First-principles data

| formula | symmetry | theory | remark | magnetic moment [μB/atom] |
|---|---|---|---|---|
| Au1 Cu4 Th1 | F$\bar{4}$3m, no. 216 | DFT-r2SCAN | - | 0.00 |
| Cu16 Ga15 I1 S15 Se16 Zn1 | P1, no. 1 | r2SCANh | - | 0.00 |
| O32 Sc11 W5 | P2, no. 3 | r2SCAN+U | the magnetic order is undecided | 0.02 |
| Fe2 Mg1 O14 Sr6 W1 | P4/n, no. 85 | r2SCAN+U | the magnetic order is undecided | 0.33 |
| B8 F32 Mg3 Mn1 | C2/m, no. 12 | r2SCAN+rVV10 | the magnetic order is undecided | 0.11 |
| Ca9Ru2O9 | I4/mmm | DFT-r2SCAN | the magnetic order is undecided | 0.09 |
| Mg5 Pb1 Pd5 Rh1 | Cmmm, no. 65 | DFT-r2SCAN | - | 0.00 |
| In1 La1 S4 Sr1 | Pnma, no. 62 | r2SCAN+rVV10 | - | 0.00 |
| Al2 Ho3 Ni6 | Im$\bar{3}$m, no. 229 | DFT-r2SCAN | 4f moments left out | 0.00 |
| Al7 Pt4 Y3 | C2/m, no. 12 | DFT-r2SCAN | - | 0.00 |
| O7 P2 Ti1 | P6$_3$/m, no. 176 | DFT-r2SCAN | - | 0.00 |
| CaPrPd6 | P4/mmm | DFT-r2SCAN | 4f moments left out | 0.00 |
| HgIn14Ge6S28 | P-1 | r2SCANh | - | 0.00 |
| B6 Cr1 Y2 | Pbam, no. 55 | DFT-r2SCAN | the magnetic order is undecided | 0.00 |
| LiThSnP3 | P-3m1 | r2SCAN+rVV10 | - | 0.00 |
| CsAg2Zn2AsTe2 | P-4m2 | r2SCAN+rVV10 | - | 0.00 |